Simulation summary

1. NaIn<sub>2</sub>GaF<sub>6</sub> (space group Fm-3m), point defect Al<sub>Ga</sub>, 1 in 4: LDA (remark: doubtful: it includes the strain energy of another functional's geometry) substitutional energy -3.8 eV
2. two-layer pseudowollastonite (CaSiO<sub>3</sub>), point defect Se<sub>Si</sub> (site 1 of 2), 1 in 6: r²SCAN (remark: doubtful: two programs disagree under PBEsol) substitutional energy 8.6 eV
3. HfPdAgAl (space group F-43m), point defect Pb<sub>Al</sub>, 1 in 8: HSE substitutional energy 1.0 eV
4. 1T-PtSe<sub>2</sub>, point defect B<sub>Pt</sub>, 1 in 9: HSE (remark: doubtful: it includes the strain energy of another functional's geometry) substitutional energy 2.9 eV
5. CdO (space group Fm-3m), Br substituting for O, 1 in 16: rSCAN (remark: doubtful: it includes the strain energy of another functional's geometry) substitutional energy 3.1 eV
6. Ti<sub>4</sub>Co<sub>7</sub>Ge<sub>3</sub>Si<sub>3</sub> (space group R3m), point defect Cu<sub>Co</sub> (12-fold site), 1 in 14: GGA-PBEsol substitutional energy 1.1 eV
7. Mo<sub>3</sub>Zn<sub>2</sub>N (space group P4<sub>1</sub>32), point defect P<sub>N</sub>, 1 in 4: r2SCAN+D3(BJ) substitutional energy 1.5 eV
8. marcasite-type RuN<sub>2</sub>, point defect Li<sub>Ru</sub>, 1 in 8: r²SCAN substitutional energy -0.8 eV
9. ordered Si<sub>0.5</sub>Ge<sub>0.5</sub> (space group P-4m2), point defect As<sub>Ge</sub> (next to 4 Si), 1 in 32: SOGGA (remark: doubtful: it includes the strain energy of another functional's geometry) substitutional energy 0.3 eV
10. CuGePSe (space group R3m), As substituting for Se, 1 in 13: LDA (remark: doubtful: it includes the strain energy of another functional's geometry) substitutional energy 0.9 eV
11. Ga5AlP4Sb2 (space group Pmm2), Se substituting for Sb, 1 in 8: HSE (remark: doubtful: it includes the strain energy of another functional's geometry) substitutional energy 0.0 eV
12. Hf<sub>5</sub>ZrTi<sub>2</sub>N<sub>4</sub> (space group P1), point defect F<sub>N</sub> (next to 3 Hf, 2 Ti and 1 Zr), 1 in 12: WC (remark: doubtful: it includes the strain energy of another functional's geometry) substitutional energy 1.2 eV
13. LaAu<sub>2</sub>ZnGa (space group I-4m2), point defect Ni<sub>Au</sub>, 1 in 10: GGA-PBEsol substitutional energy 0.4 eV
14. YInSe<sub>3</sub> (space group P3m1), point defect Sb<sub>Se</sub> (next to 1 In), 1 in 27: rVV10 substitutional energy 2.6 eV
15. RuCo<sub>2</sub>Cu (space group P4/mmm), point defect Ag<sub>Cu</sub>, 1 in 8: GGA-PBEsol substitutional energy 1.0 eV
16. wurtz-stannite Ag<sub>2</sub>ZnSiS<sub>4</sub>, point defect Ge<sub>Si</sub>, 1 in 4: GGA-PBEsol substitutional energy 1.0 eV
17. NiCu<sub>6</sub>Zn (space group P4/mmm), point defect Pt<sub>Cu</sub> (site 1 of 2), 1 in 24: HSE substitutional energy -0.8 eV
18. ordered ScAs<sub>0.5</sub>Sb<sub>0.5</sub> (space group P4/mmm), point defect Se<sub>As</sub>, 1 in 8: HSE substitutional energy -1.0 eV
19. Pb<sub>3</sub>S<sub>2</sub>Se (space group C2/c), point defect I<sub>Se</sub>, 1 in 6: SevenNet-l3i5 (machine-learned potential) substitutional energy 0.2 eV
20. YNiB<sub>4</sub> (space group I4/mmm), point defect Al<sub>B</sub> (3-fold site), 1 in 16: LDA (remark: doubtful: it includes the strain energy of another functional's geometry) substitutional energy 2.7 eV
21. IrPt2 (space group P-3m1), Fe substituting for Ir, 1 in 9: r²SCAN substitutional energy -1.1 eV
22. Ag2CuPSe4 (space group I-4), Ge substituting for P, 1 in 5: r²SCAN substitutional energy -0.5 eV
23. NbWSe<sub>3</sub>Te (space group P3m1), point defect Sb<sub>Te</sub> (site 2 of 2), 1 in 6: optB88-vdW (remark: doubtful: it includes the strain energy of another functional's geometry) substitutional energy 1.1 eV
24. Zr<sub>3</sub>AlC<sub>2</sub> MAX phase, point defect Zn<sub>Al</sub>, 1 in 6: r2SCAN+D3(BJ)-ATM substitutional energy 0.8 eV